{"formula": "scandium aluminum silver selenide (ScAl4AgSe8)", "sg": "R3m, #160", "xc": "PET-MAD-S 1.6 (machine-learned potential)", "bulk modulus K [GPa]": 69}
{"formula": "Ta-Nb-Mo compound TaNb2Mo3", "sg": "Cmmm, #65", "xc": "PBEsol", "bulk modulus K [GPa]": 237}